Simulation summary

Compound; Theory; Remark; Δ_rE for separately adsorbed species [eV]
the reaction CH3N(CH2)NH2* → CH3NCH2* + NH2* on Mo(110); rev-vdW-DF2; not checked against measurements; -2.33